Simulation summary

With DFT-r2SCAN, we obtain for LaPd2Sb2 in P4/nmm a formation energy of -0.97 eV/atom.
With DFT-HSE06, we obtain for K2Rb3AuO2Te in Pmm2 a formation energy of -1.05 eV/atom.
Calculations on AgCuIn2Bi2 in F222 with r²SCAN+SOC (remark: doubtful: it includes the strain energy of another functional's geometry) yield a formation energy of 0.15 eV/atom.
With DFT-PBEsol, we obtain for ordered Sc0.6Ga0.4N in Immm a formation energy of -1.24 eV/atom.
Calculations on Ti6SiC2N2 in C2/m with MS0 (remark: doubtful: it includes the strain energy of another functional's geometry) yield a formation energy of -0.96 eV/atom.
With DFT-r2SCAN, we obtain for AgCo4MnTe5Se3 in Cm a formation energy of -0.25 eV/atom.
With OFR2, we obtain for BaLaAu2Zn2 in P-3m1 (remark: doubtful: it includes the strain energy of another functional's geometry) a formation energy of -0.63 eV/atom.
With DFT-HSE06, we obtain for Ti2V4Co5Ir in Imm2 (remark: doubtful: it includes the strain energy of another functional's geometry) a formation energy of -0.46 eV/atom.
Calculations on CaAs2 in Pnma with r²SCAN+D3(BJ)+SOC (remark: doubtful: it includes the strain energy of another functional's geometry) yield a formation energy of -0.90 eV/atom.
With DFT-HSE06, we obtain for CoRh2S4 in Fd-3m (remark: doubtful: it includes the strain energy of another functional's geometry) a formation energy of -0.46 eV/atom.
Calculations on CaMg5Cu2 in Immm with DFT-PBEsol yield a formation energy of -0.05 eV/atom.
Calculations on Y2PtGa2 in C2/m with PET-OMAD-S (machine-learned potential) yield a formation energy of -0.94 eV/atom.
With DFT-HSE06, we obtain for β-silyl rubidium a formation energy of -0.15 eV/atom.
Calculations on SrCa2O3 in P-3m1 with DFT-r2SCAN yield a formation energy of -3.14 eV/atom.
With DFT (LDA), we obtain for Pd2P in Cmc2_1 (remark: doubtful: it includes the strain energy of another functional's geometry) a formation energy of -0.47 eV/atom.
Calculations on Cs2CaClI3 in Immm with r²SCAN+D3(BJ) (remark: doubtful: it includes the strain energy of another functional's geometry) yield a formation energy of -2.20 eV/atom.